HSE06 predicts that monoclinic RbCa₂NpBr₈ (space group No. 10) has a calculated E_gap of 3.76 eV.
HSE06 gives monoclinic CsBiCrCl₆ (space group No. 5) a calculated E_gap of 3.26 eV.
HSE06 gives A-site-ordered perovskite LaMn₃Cr₄O₁₂ a calculated E_gap of 3.31 eV.
HSE06 gives trigonal InSiO₃ (space group No. 162) a calculated E_gap of 4.35 eV.
HSE06 gives tetragonal CsMgP (space group No. 129) a calculated E_gap of 1.96 eV.
HSE06 predicts that Ag3As11 (space group Cm) has a calculated E_gap of 0.79 eV.
HSE06 predicts that orthorhombic Cs₂InAs (space group No. 38) has a calculated E_gap of 0.67 eV.
r²SCAN+U gives orthorhombic KPbCr₂F₉ (space group No. 62) a calculated E_gap of 3.84 eV.
HSE06 predicts that monoclinic CaCoN₃ (space group No. 12) has a calculated E_gap of 1.61 eV.
HSE06 predicts that triclinic FrBiCl₁₄ (space group No. 1) has a calculated E_gap of 3.47 eV.
HSE06 predicts that monoclinic Cu₃O₂(AsF₆) (space group No. 12) has a calculated E_gap of 0.41 eV.
HSE06 predicts that Ta3TeI4Cl3 (space group P3m1) has a calculated E_gap of 1.54 eV.